First-principles data

* cubic AgPd6Pt (Fm-3m), Fe dopant on a Pd site (Fe_Pd), 1 in 24: r2SCAN lattice constant a 7.856 Å, mean distance from the doped site to its 12 nearest neighbours 2.741 Å, change in volume per atom -0.258 %
* tetragonal Rh2Ru (I4/mmm), (001) face, 22.7 Å film: r2SCAN mean distance to the nearest neighbour 2.637 Å, distance between the film's outermost nuclei 20.69 Å, shortest distance between two atoms 2.605 Å
* VNi6Si (P4/mmm): HSE06 bulk modulus 235 GPa
* triclinic AlIn5N5As (P1), neutral missing In atom (v_In) (site 1 of 5), 24-atom cell: r2SCAN largest shift of a host atom 0.626 Å
* tetragonal AgCrY2C (P4/mmm), Lu dopant on an Y site (Lu_Y), 1 in 12: r2SCAN substitution energy 0.03 eV
* tetragonal Ir2Mg2Sr (I4/mmm), (100) face, 6.5 Å film: PBEsol surface energy 1.37 J/m2
* monoclinic MoTaS3Te (Pm), Cl dopant on a S site (Cl_S) (site 1 of 6), 1 in 12: r2SCAN+D3(BJ) lattice constant a 5.800 Å, lattice constant b 3.303 Å, lattice constant c 12.97 Å, mean distance from the doped site to its 3 nearest neighbours 2.504 Å, change in volume per atom -0.290 %
* L12 Rh3Nb, (311) face, 7.0 Å film: HSE06 density of states within about 0.2 eV of the Fermi level 0.565 states/eV per atom
* ilmenite-type zinc metasilicate, Sn dopant on a Si site (Sn_Si), 7.14% Sn: HSE06 lattice constant a 4.787 Å, lattice constant c 13.86 Å, mean distance from the doped site to its 6 nearest neighbours 2.010 Å, change in volume per atom 2.160 %
* Sr2TaO4 (I4/mmm): PBEsol lattice constant a 3.995 Å, lattice constant c 12.57 Å
* L12 PtNi3 (Pm-3m), Rh substituting for Pt, 1 in 8: AM05 (remark: doubtful: it includes the strain energy of another functional's geometry) substitution energy 0.44 eV
* hexagonal CoRuTa (P6_3/mmc), (10-10) face, 14.6 Å film: PBEsol density of states within about 0.2 eV of the Fermi level 0.617 states/eV per atom, spin polarisation near the Fermi level -9.63 %, largest spin moment on one atom 0.811 μB
* tetragonal Co5GeSi4 (P4/m): BLYP (remark: doubtful: it includes the strain energy of another functional's geometry) formation energy 0.05 eV/atom
* Nb4CoNi5Al2 (Amm2): MACE-MPA-0 (machine-learned potential) elastic Debye temperature 426.7 K
* tetragonal ZnNi2Y3 (P4/mmm), (101) face, 9.7 Å film: HISS density of states within about 0.2 eV of the Fermi level 0.432 states/eV per atom
* rhombohedral Al3NiTa2 (R-3m), Au dopant on a Ni site (Au_Ni), 1 in 4: r2SCAN lattice constant a 5.102 Å, lattice constant c 11.90 Å, mean distance from the doped site to its 6 nearest neighbours 2.560 Å, change in volume per atom 2.002 %
* Mg5Y3 (Cmmm), neutral Mg vacancy (site 1 of 3), 32-atom cell, Y-rich: MACE-MPA-0 (machine-learned potential) formation energy 1.12 eV
* L12 CrPt3 (Pm-3m), Au substituting for Pt, 1 in 24: PBEsol substitution energy 0.64 eV
* monoclinic GaZnAgTe3 (Cm), (010) face, 6.5 Å film: r2SCAN ionization potential 5.36 eV
* tetragonal Ni2SrSi2N (I4/mmm), (100) face, 7.6 Å film: PBEsol work function 3.59 eV
* NbAlCo2 (I-4m2): SG4 volume 12.7 Å³/atom
* monoclinic Nb4Ti (C2/m), (100) face, 13.4 Å film: r2SCAN density of states within about 0.2 eV of the Fermi level 1.271 states/eV per atom
* Ta2Co3Ru (R-3m): OFR2 magnetic moment 0.32 μB/atom
* rhombohedral Sn2Pd3Mg2 (R3m), neutral missing Sn atom (v_Sn) (11-fold site), 28-atom cell: r2SCAN mean outward shift of the defect site's first shell of neighbours -0.025 Å, largest shift of a host atom 0.223 Å